{"compound": "Hf(TeO3)2", "space_group": "P2_1/c, no. 14", "method": "PBE", "density [g/cm³]": 4.51, "energy above competing phases [meV/atom]": 16, "cohesive energy [eV/atom]": 5.14}
{"compound": "Zr5OsC3", "space_group": "P4/mmm, no. 123", "method": "r2SCAN", "density [g/cm³]": 8.17, "energy above competing phases [meV/atom]": 23, "cohesive energy [eV/atom]": 7.42, "states at Fermi level [per eV per atom]": 0.40}
{"compound": "KOH·H2O", "space_group": "Cmc2_1, no. 36", "method": "r2SCAN+rVV10", "density [g/cm³]": 2.01, "energy above competing phases [meV/atom]": 27, "cohesive energy [eV/atom]": 3.58}
{"compound": "SrSm2BeO5", "space_group": "Pmc2_1, no. 26", "method": "HSE06", "density [g/cm³]": 7.17, "energy above competing phases [meV/atom]": -11}
{"compound": "YbAcBe2Si2", "space_group": "P6_3/mmc, no. 194", "method": "r2SCAN", "density [g/cm³]": 6.58, "energy above competing phases [meV/atom]": 7, "cohesive energy [eV/atom]": 4.24, "states at Fermi level [per eV per atom]": 1.04}
{"compound": "Mn3O2S", "space_group": "C222_1, no. 20", "method": "PBE", "density [g/cm³]": 4.33, "cohesive energy [eV/atom]": 4.63}
{"compound": "Ba2Be2HfO6", "space_group": "C2/m", "method": "r2SCAN", "density [g/cm³]": 6.41, "cohesive energy [eV/atom]": 6.42}
{"compound": "Ba3Al2Ge3", "space_group": "P-62m", "method": "r2SCAN", "density [g/cm³]": 4.55, "cohesive energy [eV/atom]": 3.69, "states at Fermi level [per eV per atom]": 0.40}
{"compound": "Na2MnCl4", "space_group": "Pbam, no. 55", "experiment": "density 2.53 g/cm³ (Sr2PbO4 type, single crystal, flotation in toluene)", "method": "r2SCAN+U", "density [g/cm³]": 2.55, "energy above competing phases [meV/atom]": 8}
{"compound": "Ba2CoNbO6", "space_group": "C2/c, no. 15", "method": "r2SCAN+U", "density [g/cm³]": 6.50, "energy above competing phases [meV/atom]": 16}
{"compound": "Gd3Nb2B10", "space_group": "P6/mmm, no. 191", "method": "PBE", "density [g/cm³]": 7.78, "cohesive energy [eV/atom]": 6.50, "states at Fermi level [per eV per atom]": 0.18}
{"compound": "Mo2Be10C7", "space_group": "P-3m1, no. 164", "method": "r2SCAN", "density [g/cm³]": 4.31, "energy above competing phases [meV/atom]": 2, "cohesive energy [eV/atom]": 5.66}
{"compound": "CdHfF6", "space_group": "Fm-3m, no. 225", "method": "r2SCAN", "density [g/cm³]": 4.48, "energy above competing phases [meV/atom]": 24, "cohesive energy [eV/atom]": 5.05}
{"compound": "KFeNiAs2", "space_group": "I-4m2, no. 119", "method": "r2SCAN", "density [g/cm³]": 4.86, "cohesive energy [eV/atom]": 3.60, "states at Fermi level [per eV per atom]": 0.47}
{"compound": "KCr3S5", "space_group": "C2/m, no. 12", "method": "r2SCAN", "density [g/cm³]": 3.36, "cohesive energy [eV/atom]": 4.06}
{"compound": "RbCu2TaSe4", "space_group": "Ama2, no. 40", "method": "r2SCAN", "density [g/cm³]": 5.45, "energy above competing phases [meV/atom]": -13, "cohesive energy [eV/atom]": 4.21}
{"compound": "K2NaCuF6 elpasolite", "method": "r2SCAN", "density [g/cm³]": 3.37, "energy above competing phases [meV/atom]": -45, "cohesive energy [eV/atom]": 3.80}
{"compound": "NaW2O6", "space_group": "P4/mmm, no. 123", "method": "HSE06", "density [g/cm³]": 7.24}
{"compound": "ZrCoInGa4", "space_group": "P4/mmm, no. 123", "method": "r2SCAN", "density [g/cm³]": 7.66, "energy above competing phases [meV/atom]": 34, "cohesive energy [eV/atom]": 3.79, "states at Fermi level [per eV per atom]": 0.34}
{"compound": "Fe6NiRh", "space_group": "P4/mmm", "method": "r2SCAN", "density [g/cm³]": 8.52, "energy above competing phases [meV/atom]": 23, "cohesive energy [eV/atom]": 4.85, "states at Fermi level [per eV per atom]": 0.49}
{"compound": "potassium calcium chloride", "space_group": "R3c, no. 161", "experiment": "KCaCl3 (chlorocalcite (orthorhombic), Pnma): density 2.16 g/cm³", "method": "r2SCAN+rVV10", "density [g/cm³]": 2.13, "energy above competing phases [meV/atom]": 23, "cohesive energy [eV/atom]": 4.03}
{"compound": "Tl3Fe5O9", "space_group": "P-1, no. 2", "method": "r2SCAN", "density [g/cm³]": 7.62, "cohesive energy [eV/atom]": 4.63}
{"compound": "kesterite Ag2CdSnSe4", "experiment": "Ag2CdSnSe4 (orthorhombic, Cmc21): density 5.821 g/cm³ (X-ray density)", "method": "r2SCAN+rVV10", "density [g/cm³]": 5.74, "energy above competing phases [meV/atom]": 7, "cohesive energy [eV/atom]": 3.13}
{"compound": "lithium nickel phosphate", "space_group": "Cmcm, no. 63", "method": "r2SCAN", "density [g/cm³]": 4.01, "energy above competing phases [meV/atom]": -24, "cohesive energy [eV/atom]": 5.17}
{"compound": "ordered BSe0.25S0.75", "space_group": "R3m, no. 160", "method": "r2SCAN+rVV10", "density [g/cm³]": 3.16, "energy above competing phases [meV/atom]": 28, "cohesive energy [eV/atom]": 5.02}
{"compound": "OsTcI4Cl2", "space_group": "C2/m, no. 12", "method": "r2SCAN+rVV10", "density [g/cm³]": 5.87, "energy above competing phases [meV/atom]": 118, "cohesive energy [eV/atom]": 3.23}
{"compound": "Na6CaSe4", "space_group": "P6_3mc, no. 186", "method": "r2SCAN+rVV10", "density [g/cm³]": 2.79, "energy above competing phases [meV/atom]": 102, "cohesive energy [eV/atom]": 3.15}
{"compound": "KNbO2", "space_group": "Cm, no. 8", "method": "r2SCAN+rVV10", "density [g/cm³]": 5.23, "energy above competing phases [meV/atom]": 117, "cohesive energy [eV/atom]": 5.62}
{"compound": "PtSnI8", "space_group": "C2, no. 5", "method": "r2SCAN+rVV10", "density [g/cm³]": 5.88, "energy above competing phases [meV/atom]": 49, "cohesive energy [eV/atom]": 2.36}
{"compound": "Mn2V4O13", "space_group": "C2/m, no. 12", "method": "r2SCAN+U", "density [g/cm³]": 3.76, "energy above competing phases [meV/atom]": 30}
{"compound": "Ni3Bi2S2", "space_group": "R-3m, no. 166", "experiment": "Ni3Bi2S2 (parkerite, Pmc21): density 8.4 g/cm³", "method": "r2SCAN", "density [g/cm³]": 8.68, "energy above competing phases [meV/atom]": 58, "cohesive energy [eV/atom]": 3.75, "states at Fermi level [per eV per atom]": 0.41}
{"compound": "ScCrC2", "space_group": "P6_3/mmc, no. 194", "system": "no spin", "method": "r2SCAN", "density [g/cm³]": 4.91, "cohesive energy [eV/atom]": 6.05, "states at Fermi level [per eV per atom]": 0.425}